Q: What does r²SCAN+rVV10 give for the etch step (*O)SiF3 + HF(g) + H2O(g) → *OH + H2O(g) + SiF4(g) (HF breaking the last Si-O back bond, with H2O as the proton's relay; once the site has reacted with 2 HF) on low-cristobalite SiO$_{2}$(101) surface with 4.9 F per 100 Å² (1.63 nm² cell)?
A: The outward surface dipole change per cell from before to after the step, with any gas-phase product removed is 0.20 e Å.

Q: What does r²SCAN+rVV10 give for the etch step (*Si)GeH2Cl → *SiH + GeHCl(g) (GeHCl leaving) on (111)-oriented silicon in which every top surface atom carries one H atom (1.15 nm² cell)?
A: The outward surface dipole change per cell from before to after the step, with any gas-phase product removed is 0.18 e Å.